Simulation summary

DFT-r2SCAN predicts that Mg4Pt5Al in P4/mmm has a D(E) averaged from about 0.2 eV below to about 0.2 eV above EF of 0.259 states/eV per atom.
r²SCAN+SOC predicts that the (110) surface of Mg5Rh4Pt in P4/mmm (8.7 Å film) has a D(E) averaged from about 0.2 eV below to about 0.2 eV above EF of 0.618 states/eV per atom.